Task: estimate the DFT (r2SCAN) result for Ba2PrRuO6 (barium praseodymium ruthenium oxide) [C2/m, monoclinic].
Answer: rms displacement at 298 K (Ba, a) 0.095 Å, rms displacement at 298 K (Ba, b) 0.100 Å, rms displacement at 298 K (Ba, c) 0.094 Å, rms displacement at 298 K (Pr, a) 0.068 Å, rms displacement at 298 K (Pr, b) 0.067 Å and rms displacement at 298 K (Pr, c) 0.066 Å

Q: What does r²SCAN+U give for CoMn(PO4)2 [P2_1/m, monoclinic]?
A: The rms displacement at 298 K (Co, a) is 0.075 Å, the rms displacement at 298 K (Co, b) is 0.069 Å, the rms displacement at 298 K (Co, c) is 0.073 Å, the rms displacement at 298 K (Mn, a) is 0.078 Å, the rms displacement at 298 K (Mn, b) is 0.068 Å and the rms displacement at 298 K (Mn, c) is 0.073 Å.

Task: estimate the DFT (r2SCAN) result for K2Sm2IrO7 [R-3c].
Answer: rms displacement at 298 K (K, c) 0.085 Å, rms displacement at 298 K (K, perpendicular to c) 0.124 Å, rms displacement at 298 K (Sm, c) 0.072 Å, rms displacement at 298 K (Sm, perpendicular to c) 0.078 Å, rms displacement at 298 K (Ir, c) 0.073 Å and rms displacement at 298 K (Ir, perpendicular to c) 0.061 Å

Task: estimate the DFT (r2SCAN) result for TlZn(SO4)Cl [P2_1/c, monoclinic].
Answer: rms displacement at 298 K (S, a) 0.134 Å, rms displacement at 298 K (S, b) 0.117 Å, rms displacement at 298 K (S, c) 0.124 Å, rms displacement at 298 K (Cl, a) 0.144 Å, rms displacement at 298 K (Cl, b) 0.180 Å and rms displacement at 298 K (Cl, c) 0.180 Å